Computed values

compound & symmetry & case & theory & E$_{surf}$ [J m⁻²] \\
\hline
Ca2AuN & Cmcm & (150) surface & r²SCAN+rVV10 & 0.83 \\